orthorhombic Sr-Rh-Zn compound Sr2RhZn3 in Pmm2, #25 / r2SCAN / DOS at the Fermi level: 0.44 per eV per atom
cubic radium lanthanum iridium oxide Ra2LaIrO6 in Fm-3m, #225 / r2SCAN / Vzz(Ra): 0.00 ×10²¹ V/m² / Vzz(La): 0.00 ×10²¹ V/m² / Vzz(Ir): 0.00 ×10²¹ V/m² / Vzz(O): 6.25 ×10²¹ V/m² / O-site field-gradient asymmetry parameter: 0.00 / size of the O NMR quadrupolar coupling CQ: 3.87 MHz
monoclinic CoSr3Sb2O9 in C2/m, #12 / HSE06 / calculated Eg^dir: 2.32 eV / calculated Eg^SOC: 2.32 eV
Cs2Mg3MoF12 in C2/m / r2SCAN+U / electron DOS mass mde: 15 m0 / Nc at 300 K: 1.5e+21 cm^-3 / energy difference from the first conduction band to the next with the same spin: 3.44 eV / spin splitting between the conduction band edges: 1.11 eV / effective mass of holes: 46 m0 / hole DOS mass mdh: 14 m0
orthorhombic Y-In compound Y3In in Immm, #71 / r2SCAN / maximum ρλ over the transport axes: 20.6 ×10⁻¹⁶ Ω m²
rhombohedral yttrium ruthenium silicide YRu3Si7 in R-3c, #167 / r2SCAN / spectral position of the reflectivity minimum: 730 nm / reflectance R(λ_dip): 36 %
KNa2IrBr6 in R3 / r2SCAN+rVV10 / calculated lowest direct energy gap with spin–orbit effects: 2.08 eV
orthorhombic Ti-Ru-Ir compound Ti6Ru5Ir in Immm, #71, Ir-193 Mossbauer data / r2SCAN / δIS (Ir, rel. to Ir metal): 1.50 mm/s